Calculated properties

Q: What does LDA give for Al,F-codoped polar orthorhombic Hf$_{0.5}$Zr$_{0.5}$O$_{2}$ (Pca2₁) with Al on 3.12% of cation sites and F on 1.56% of anion sites (zero stress, single Zr$_{16}$Hf$_{15}$AlO$_{63}$F SQS, single domain, axis 1 ∥ long axis, axis 3 ∥ P (fluorite reference)) (remark: not checked against measurements)?
A: The piezoelectric stress constant e33 is -1.62 C/m², the piezoelectric stress constant e31 is -1.42 C/m², the piezoelectric stress constant e32 is -1.59 C/m², the piezoelectric stress constant e15 is -0.23 C/m² and the piezoelectric stress constant e24 is 0.71 C/m².